First-principles data

r²SCAN predicts that an α-In2Se3-type monolayer of In2SeTe2 (Se-In-Te-In-Te from the bottom) (E(AbCaB) − E(polar, fourfold metal below), AbCaB with sixfold metals and centred middle anion on its own relaxed lattice) (remark: not checked against measurements; rough, as the gap is nearly or fully closed) has a relative energy (polar phase set to zero) of 115.07 meV per 5-atom cell.
r2SCAN+rVV10 gives a single Ta adatom at a B step (with a triangular microfacet) of Os(0001) (remark: this method missed its lab check on barriers) a diffusion barrier for hops on the terrace above the step of 0.638 eV, a hop barrier for an adatom attached at the step's foot, moving along the step of 0.945 eV, an E_hop for descent over the step (from the upper edge) of 1.219 eV, a ΔEES for the hopping mechanism, ETS(descent) − ETS(terrace) of 0.799 eV, a step-edge exchange barrier for downward transport, referenced to the adatom at the upper edge of 1.109 eV and a saddle-point energy for step descent by exchange relative to the terrace-diffusion saddle point of 0.689 eV.
r2SCAN+rVV10 gives SiH2Cl2 adsorbed on bare Ni(100) (coverage 1.04 per nm², intact) (remark: at best metastable, as a reacted form is lower in r2SCAN+rVV10) a shortest adsorbate–surface Cl–Ni distance of 2.39 angstrom, a largest adsorption-induced change in Si-Cl bond length of 0.029 angstrom and a largest adsorption-induced change in Si-H bond length of 0.004 angstrom.
r2SCAN on HSE06 geometries predicts that nitrogen on the oxygen site adjacent to scandium on the hafnium site (N_O–Sc_Hf) in HfO2 (Pca21, #29) (charge +1, spin 1/2, on the O site with 3 Hf at a mean 2.10 Å, about C1 symmetry, nucleus: Hf with 7 O at 2.09 to 2.29 Å, 3.08 Å from the atom with the most spin) (remark: the electron may be partly the host's own) has a site spin magnetisation (Voronoi-cell integration) of 0.009 electrons.